Computed values

Within DFT (r2SCAN), trigonal As7Ga5O25 (P3, trigonal) is found to have a volume of 13 Å³ per atom.
A neutral vacancy on the O sublattice in orthorhombic silver aluminum oxide was studied in DFT (r2SCAN), where its total magnetic moment difference (cell with one vacancy minus perfect cell) equals 0.00 μB.